Crystal & Theory & Minimum atom–atom distance between film and substrate [angstrom] \\
\hline
SrF2(110) on top of trigonal SiO2(01-11) & r²SCAN+rVV10 & 1.59 \\